Computed values

tetragonal H4 Si3 (I-42d) by GW (G0W0 from r2SCAN) => calculated electronic band gap 5.01 eV
BaSr4Ca (P-3m1) by DFT (r2SCAN) => mean atomic volume 54.7 A^3/atom
KB3S5 (C2), gap: HSE06, wavelength: 589, thickness: 500 by r2SCAN with independent particles and HSE06's gap => polarization-dependent absorption edge shift 0.08 eV, optical absorption coefficient α at 589 nm 0.00 per μm, maximum theoretical power conversion efficiency (PCE) of a solar absorber layer 500 nm thick 1.6 %, electronic contribution to the relative permittivity at the independent-particle level 4.40, Abbe number Vd 14.7
SrLaNb2O3N3 (P1) by hybrid DFT (HSE06) => E_f -2.17 eV atom⁻¹
SrPd2Al2 (P4/nmm) by DFT (r2SCAN) => spectral bandwidth of optical hyperbolicity 0.00 eV, metric chroma (C*) 11, CIE 1976 lightness (L*) 88, red–green coordinate a* -5, b* 9, lowest principal plasma energy 3.66 eV
tetragonal Ga1 Ge1 Li1 Se4 (I-4) by DD-r2SCANH with spin-orbit coupling => energy by which the lowest direct gap exceeds the band gap with the DD-r2SCANH functional 0.29 eV
Ba8SrO9 (I4/mmm) by hybrid DFT (HSE06) => calculated density 5.92 g cm⁻³, ΔE vs. competing phases 9 meV atom⁻¹
LiCuAsP3 (P-1) by r2SCAN+rVV10 => magnetic moment per atom 0.00 μB/atom
CaAlSiO4F (C2/c) by DFT (r2SCAN) => magnetic moment per atom 0.00 μB/atom
orthorhombic Al1 Hg2 K1 Te4 (C222_1), (010)-oriented surface by DFT (r2SCAN) => surface energy γ 0.14 J m⁻²
tetragonal Au2 In1 Li4 Sn1 (P-4m2) by DFT (r2SCAN) => mean atomic volume 17.0 A^3/atom
IrSn (P-62m), spin-orbit: if heavy by the Boltzmann equation for a metal (on r2SCAN's electron-phonon coupling, with PBEsol's spin-orbit correction) => phonon-limited electrical resistivity at 300 K (r2SCAN, including any spin-orbit correction) 7.01 μΩ·cm, phonon-limited electrical resistivity at 300 K in the lowest-resistivity direction 2.54 μΩ·cm, ρ_max/ρ_min over crystal directions 23.07, electron mean free path λ at 300 K (r2SCAN, with any SOC correction) 22.5 nm, τ_Drude (300 K, r2SCAN, SOC-corrected where applicable) 24.3 fs, 300 K resistivity of 8-nm-wide square nanowires from r2SCAN, corrected for spin-orbit interaction where applicable 4.4 μΩ·cm
rhombohedral Fe2 H6 Ir1 (R-3m) by DFT (r2SCAN) => E_f 0.14 eV atom⁻¹
monoclinic Al1 Ba3 Ge1 La1 O8 (P2_1) by hybrid DFT (HSE06) => calculated direct gap Eg^dir 5.67 eV, calculated energy gap including spin-orbit interaction 5.67 eV
hexagonal N3 Sc1 Zr2 (P6_3mc) by DFT (r2SCAN) => r2SCAN resistivity of a square wire of width 8 nm at 300 K 51.3 μΩ·cm
CF-type CaAl2O4 by r2SCAN, Reuss's bound at 300 K => bulk modulus (Reuss bound) at 300 K calculated with r²SCAN 194.8 GPa